Calculated properties

amorphous ZrHfLaTiOx (Zr:Hf:La:Ti = 35:25:25:15) | r2SCAN+rVV10 (remark: a learned potential made the glass; this method failed its lab check; its conductivities tend to be low) | thermal conductivity at 300 K from Allen-Feldman theory: 0.833 W m⁻¹ K⁻¹ | thermal diffusivity α at 300 K: 0.349 mm²/s
amorphous As–Sb–Te (13 at.% As, 32 at.% Sb and 55 at.% Te) | r2SCAN+rVV10 (remark: a learned potential made the glass; this method failed its lab check; its conductivities tend to be low) | thermal conductivity at 300 K from Allen-Feldman theory: 0.161 W m⁻¹ K⁻¹ | thermal diffusivity α at 300 K: 0.136 mm²/s
amorphous Si50Se50 | r2SCAN+rVV10 (remark: a learned potential made the glass; this method failed its lab check; its conductivities tend to be low) | thermal conductivity at 300 K from Allen-Feldman theory: 0.208 W m⁻¹ K⁻¹ | thermal diffusivity α at 300 K: 0.159 mm²/s
amorphous In43Ge22Sn19Si16 oxide | r2SCAN+rVV10 (remark: a learned potential made the glass; this method failed its lab check; its conductivities tend to be low) | thermal conductivity at 300 K from Allen-Feldman theory: 0.656 W m⁻¹ K⁻¹ | thermal diffusivity α at 300 K: 0.284 mm²/s